Computed values

Zn2V3N (space group #213) by r2SCAN (remark: only rough, in a semimetal) => ratio of the second-greatest to the greatest of the three principal plasma energies 1
Bi3PbNa4 (space group #51), (2 2 1) surface by r2SCAN+rVV10 => work function 3.28 eV
Al3VHf2 (space group #166) by r2SCAN => shear modulus 104 GPa, Young's modulus 245 GPa
Ba2La2O5 (space group Pnma) by r2SCAN => lattice thermal conductivity in its best direction at 300 K by the Boltzmann equation in r2SCAN 1.23 W/(m K)
RbTl3(TeO3)2 (space group P321) by HSE06 => net moment 0.00 μB per atom
cristobalite-like germanium(IV) selenide (space group #122) by r2SCAN's bands fitted to HSE06's (with spin-orbit coupling) => band gap of the bands used, in HSE06 with spin-orbit coupling 2.29 eV
TiCu6O8 (space group #97) by r2SCAN+U => volume 12.4 Å³ per atom
olivine-type Mn2SiS4 (space group Pnma) by r2SCAN => net moment 0.00 μB per atom
SrH2Cl4 (space group #43) by HSE06 => theoretical least direct gap 7.00 eV, theoretical band gap with spin-orbit coupling 6.99 eV
Al5RuMn4 (space group #83), (1 2 1) surface by r2SCAN => surface energy 1.66 J/m²
Cd3ZnSe4 (space group I-42m) by r2SCAN+rVV10 => lattice thermal conductivity in its best direction at 300 K by the Boltzmann equation in r2SCAN 4.83 W/(m K)
copper(I) tetrathiophosphate (Cu3PS4) (space group #31) by PBEsol => bulk modulus 94 GPa